| Crystal | System | Functional | Remark | Result |
|---|---|---|---|---|
| WSe2 multilayer of 6 layers stacked AbA CaC AbA BcB CaC AbA | sites labeled bottom to top, uppercase for anions and lowercase for cations | optB86b-vdW | not checked against measurements | valence band edge referenced to the upper vacuum level -5.128 eV; E_CBM − E_vac (top side) -4.119 eV |
| amorphous indium gallium zinc oxide with an atomic ratio of In:Ga:Zn = 1:2:1 | O atom (bonded to 3 Ga; 3.06 Å from the defect) at an O vacancy holding one H (charge -1; as H on metal; the missing O was bonded to 1 In and 2 Ga; nearest metals Ga at 1.7 Å, Ga at 2.1 Å, Ga at 2.5 Å, In at 3.2 Å and In at 3.4 Å) | DFT (r2SCAN) | not checked against measurements; a learned potential made the glass; metals trap two of the electrons, and in HSE06 such forms are almost never as stable as charge +1; includes a lasting rearrangement of the glass; without the cell's charged background, about 0.2 eV higher per unit of positive charge; with the core hole its sign may differ | initial-state O 1s core-level binding energy shift relative to the O average in the defect-free film 0.00 eV; initial-state O 1s core-level binding energy shift relative to the same atom in the defect-free structure 0.05 eV |